LAK on r2SCAN geometries gives a Ga atom (neighbours O at 1.80, 1.81 and 1.91 Å; nearest metal Zn at 2.76 Å; 1.65 Å from the defect) with the most spin in its sphere at an O vacancy (charge +1; the missing O was bonded to 1 Ga and 2 Zn; nearest metals Ga at 1.6 Å, Zn at 1.9 Å, Ga at 3.0 Å, Zn at 3.2 Å and Ga at 3.7 Å) in amorphous InGaZnO$_4$ with a low mass density of 5.53 g cm⁻³ (remark: not checked against measurements; a learned potential made the glass; the isotropic part lacks core polarization; this form is never the stable one in HSE06) an A$_{iso}$(⁶⁹Ga) of 1271 MHz, a principal hyperfine parameter A$_{ii}$(⁶⁹Ga), smallest by absolute value of 1205 MHz, a ⁶⁹Ga hyperfine tensor eigenvalue of second-largest magnitude of 1207 MHz and a principal ⁶⁹Ga hyperfine coupling constant of largest magnitude of 1402 MHz.
rev-vdW-DF2 predicts that the band of the skeletal bend at CH bonded to two C (the lower in wavenumber of 2 such; one mode per cell) at the reacting site after the step O-H* + SiPh(OMe)3 → O-SiPh(OMe)2* + MeOH on α-cristobalite SiO$_2$(101) surface with 4.9 single silanol groups per nm² (1.6 nm² supercell) (remark: such values missed their lab check in r2SCAN+rVV10; the product may have lower forms) has an ω$_{harm}$ of 612 1/cm.
RPBE//PBE0-D3(BJ) predicts that the gas-phase reaction cyclo[CH2CH2CH2CH2CH2] → cyclo[CH2CH2CH2CHCH] + H2 (remark: the same calculation in ωB97M-V missed its lab check on main-group barriers) has a ΔH‡_298 (single step) of 439.8 kJ/mol.
rev-vdW-DF2 predicts that the dissociation of adsorbed CF$_3$C(O)O into adsorbed CF$_2$C(O)O and F on Ru(0001) has a C-F separation at the saddle point for the dissociating bond of 1.95 Å, a TS imaginary mode frequency with a frozen slab (absolute value) of 307 1/cm, a q$_{Bader}$(ads) at the TS of -0.96 e and a zero-point energy correction to the forward activation energy of -0.08 eV.
ωB97M-V//ωB97X-D3(BJ) predicts that gaseous NbF2⁺ (cation of: niobium difluoride) has a spin multiplicity of the lowest electronic state of 3.
r2SCAN+rVV10 predicts that O interstitial impurity inside a free-standing trigonal-prismatic (2H) WSe$_2$ monolayer (remark: such values missed their lab check) has a (1-/0) CTL above the VBM of 2.03 eV, a (1-/0) CTL below the CBM of -0.32 eV and a position of the 0/-1 defect transition level relative to E$_{vac}$ of -3.32 eV.
DD-PBE0 gives an interstitial H2 molecule in amorphous In-Ga-Zn oxide (In:Ga:Zn = 3:1:2) (Fermi level at the conduction band minimum, against H2 gas) (remark: a learned potential made the glass; not checked against measurements) a standard deviation of the formation energy of intact H$_2$ over void-adjacent sites in charge state 0 of 0.17 eV.
r2SCAN on HSE06 geometries gives the C–vacancy complex (C$_{Si}$–V$_{Si}$) in Si (charge -1, spin 1/2, about Cs symmetry, nucleus: Si with 4 Si at 2.36 Å, 5.91 Å from the atom with the most spin, mean of 2 alike) (remark: the isotropic part lacks core polarization) an isotropic hyperfine constant a(²⁹Si) of -12.6 MHz and an A$_{dip}$(²⁹Si) (A∥ = A$_{iso}$ + 2A_dip) of -1.96 MHz.
transition-state theory on rev-vdW-DF2//r2SCAN+rVV10 (no better than guessing on published processes) predicts that the initial uptake of (cyclopentadienyl)tris(dimethylamido)hafnium after the inhibitor iodoethane (100 Pa; a layer with a one-molecule gap in each cell wherever it stays) on clean (0001) surface of ruthenium in comparison with amorphous HfO$_2$ bearing 6.7 OH per square nanometer (at 10 Pa precursor) (remark: this method missed its lab check on sticking probabilities; first steps on ideal surfaces, not a film's selectivity; one patch of a glass that a learned potential made; this approach missed its lab check on selectivity; uptake on Ru(0001) may be too high) has a log10[uptake rate on Ru(0001) / uptake rate on HfO$_2$] at 150 °C of -0.2, a log10[uptake rate on Ru(0001) / uptake rate on HfO$_2$] at 250 °C of -1.9 and a log10[uptake rate on Ru(0001) / uptake rate on HfO$_2$] at 350 °C of -3.0.
LAK on r2SCAN geometries predicts that the P6₃mc phase of GaN with 2.08% of its gallium atoms replaced by germanium (9.2×10²⁰ cm⁻³) (periodically doped with neutral impurities, r2SCAN cell parameters from before doping, excluding SOC) (remark: not checked against measurements) has a penetration of the Fermi level into the rigid conduction band of the undoped host filled with as many electrons of 1.134 eV and a N(E$_F$) of the undoped host with rigid bands filled to the same electron concentration of 1.7e+21 per eV per cm³.
ωB97M-V//ωB97X-D3(BJ) predicts that an intermediate of the gas-phase ligand exchange TiF4 + Al(N(CH3)2)3 → Ti(N(CH3)2)F3 + Al(N(CH3)2)2F (singlet, with both the old and the new bonds) (remark: not checked against measurements) has a relative enthalpy at 298 K (vs. separated reactants) of -176.3 kJ/mol.
ωB97M-V//ωB97X-D3(BJ) gives the dissociation of an isolated PF$_2$Br molecule into PFBr and F⁻ upon capture of a free electron (remark: not checked against measurements) a reaction threshold energy from thermochemistry at 0 K of 1.96 eV.